Calculated properties

| Compound | Space group | System | Theory | Remark | Result |
|---|---|---|---|---|---|
| Zn (zinc) | P6$_{3}$/mmc | (10$\bar{1}$0) surface, bulk cleaved between atomic layers separated by 1.51 Å, 15.8 Å slab, 1×1 in-plane cell, outermost Zn after relaxation | DFT (r2SCAN) | may depend on the slab's thickness | z − z$_{bulk}$ (z along the outward surface normal) -0.23 angstrom; lateral atomic relaxation from the bulk-truncated position 0.41 angstrom; partial charge from Bader analysis 0.02 e; nearest-neighbor Zn-Zn distance 2.608 angstrom |
| gas-phase reaction Li(tfac) → Li + tfac | - | tfac: trifluoroacetylacetonato | a collision-limit estimate on ωB97M(2)//PBE0-D3(BJ) | not checked against measurements | common logarithm of an upper bound on the high-pressure-limit rate constant in s⁻¹ at 200 °C -37.7; common logarithm of an upper bound on the high-pressure-limit rate constant in s⁻¹ at 300 °C -28.1; common logarithm of an upper bound on the high-pressure-limit rate constant in s⁻¹ at 400 °C -21.4 |
| Ti solute at the Σ9(114)[1$\bar{1}$0] STGB in bcc Mo | - | 0.84 nm² per solute atom | DFT (PBEsol) | only its sign in r2SCAN was checked against measurements | Rice-Wang strengthening energy per solute atom (positive = strengthening, negative = embrittling), solute in its most stable site on either fracture surface 0.05 eV |
| SiH$_{4}$ adsorbate on a bare β-Ga$_{2}$O$_{3}$(010) slab | - | coverage 0.73 per nm², reacted: split into SiH3 (on O) and H (on Ga), 1 Si-H bond opened | r²SCAN+rVV10 | not checked against measurements; the surface is metastable, as it has a lower form; other products may be lower | reaction energy for chemisorption from the gas, with reaction at the surface (negative = exothermic) -2.41 eV |
| amorphous mixed oxide of indium, gallium and zinc in the atomic proportions 1:3:6 | - | H atom (neighbours Ga at 1.57 Å (which has 3 O), In at 2.44 Å (5 O); nearest O at 2.53 and 2.70 Å) at interstitial H (charge -1; as H on metal; nearest metals Ga at 1.6 Å, In at 2.4 Å, Zn at 2.9 Å, Ga at 2.9 Å and Ga at 3.0 Å) | HSE06 on r²SCAN geometries | such values missed their lab check, which had only other elements; a learned potential made the glass; usually not the lowest form at this charge | NQCC C_Q for ²H 0.078 MHz; η$_{Q}$ 0.04 |
| NiSi (nickel monosilicide) | Pnma | vacancy-assisted cobalt migration, Si sublattice, paired with V_Si, lattice parameters b < a < c | RPBE on r²SCAN geometries | the same calculation in r2SCAN missed its lab check; an upper bound | diffusion activation energy at constant vacancy concentration 0.96 eV |
| amorphous InGaZnO4 (cooled at 3 K/ps) | - | O atom (bonded to 1 In, 2 Ga and 1 Zn at 1.93 to 2.40 Å), defect-free, quenched sample 4 | LAK on r²SCAN geometries | such values missed their lab check; a learned potential made the glass | ¹⁷O quadrupolar coupling constant C_Q -2.52 MHz |
| the gas-phase dissociation BeF → Be + F | - | - | PBE0-D3(BJ)//ωB97X-D3(BJ) | not checked against measurements | bond dissociation energy (BDE) at 0 K 5.87 eV |
| gas-phase ligand exchange between NbCl$_{5}$ and AlH$_{3}$ to form NbHCl$_{4}$ and AlH$_{2}$Cl | - | - | ωB97X-D3(BJ) | - | length of the newly formed Nb–H bond in the first product 1.70 angstrom; MBO of the newly formed Nb–H bond in product 1 0.95; Nb Hirshfeld charge (first product) 0.70 e; d(Al–Cl) of the new bond in the second product 2.10 angstrom; Mayer bond order between the newly bonded Al and Cl atoms in the second product 1.18; Al Hirshfeld charge (product 2) 0.52 e |
| amorphous HfO2 with 6.7 OH per nm² | - | reaction O-H* + HfCp2Me2 → O-Hf(C5H5)2Me* + CH4 (HfCp2Me2 = bis(cyclopentadienyl)dimethylhafnium) at a full inhibitor layer of trimethoxy(propyl)silane (bound by Si(nPr)(OMe)3 + H* → SiC5H13O2* + CH4O; 2.5 per nm²), 1.19 nm² cell, gas at 10 Pa | transition-state theory on ωB97M-V//r²SCAN+rVV10 | not checked against measurements; from a constrained structure, not a true saddle; one patch of a glass that a learned potential made; with estimated vibrations | Arrhenius activation energy for reaction from the adsorbed state (250 °C) 3.90 eV; log10 of the rate constant from the adsorbed state in s⁻¹ at 250 °C -26.3; log10 of the reaction probability per impingement at T = 250 °C -37.6 |
| single indium adatom on the hydrogen-terminated (111) surface of silicon (one hydrogen atom per top-layer atom) | - | - | transition-state theory on HSE06//r²SCAN+rVV10 with r²SCAN+rVV10's prefactor | the same calculation in r2SCAN+rVV10 missed its lab check on barriers; a lower site between the capping atoms may have been missed; the program warned about an electronic state; only a scale, as the barrier is under 3 kT | k$_{hop}$ per path along the easiest direction (T = 250 °C) 6e+10 s⁻¹; k$_{hop}$ per path along the easiest direction (T = 400 °C) 1.1e+11 s⁻¹ |
| Cl-loss channel forming SnF$_{2}$⁻ in DEA to gaseous SnF$_{2}$Cl | - | - | PBE0-D3(BJ)//ωB97X-D3(BJ) | not checked against measurements | thermochemical reaction threshold ΔE(0 K) 0.53 eV |
| the gas-phase reaction GaCl2(OMe) → GaHCl2 + HCHO | - | - | transition-state theory on PBE0-D3(BJ) | not checked against measurements | lg(k∞/s⁻¹) at T = 200 °C -5.0; lg(k∞/s⁻¹) at T = 300 °C -1.9; lg(k∞/s⁻¹) at T = 400 °C 0.3 |
| Si–F bond-breaking reaction of SiF$_{3}$-F with NH$_{3}$ in water | - | associative attack at 1 molar etchant, with 3 more water molecules included explicitly | ωB97M-V/C-PCM//B3LYP-D4 | this method missed its lab check | ΔG$_{RC}$ relative to isolated reactants (T = 25 °C) 37.6 kJ/mol; relative Gibbs energy of intermediate 1 (adduct, 25 °C, separated reactants = 0) -63.5 kJ/mol; relative Gibbs energy of TS2 (2 H transfers, 25 °C, separated reactants = 0) -10.1 kJ/mol; relative Gibbs energy of the adduct INT2 (25 °C, separated reactants as zero) -11.2 kJ/mol; TS3 free energy referenced to the free reactants (Si-N bond making, 25 °C) 16.0 kJ/mol; ΔG(separated reactants → adduct IM3) at 25 °C -45.1 kJ/mol |
| Σ83 (119)[1-10] symmetric tilt grain boundary in rock-salt ZrN | - | - | DFT (r2SCAN) | - | largest interstitial site radius, taken to the nearest atomic centre rather than the atom's surface 3.55 angstrom |
| BF$_{3}$(ads) on TiN(111) with oxygen termination (1 ML, next nitrogen sites) and an H:O ratio of 1:3 in the terminating layer, H being bound to O | - | adsorbed as the whole molecule, 1.08 per square nanometre | rev-vdW-DF2 | an idealized termination | shortest B_ads–O_surf bond distance 1.53 angstrom |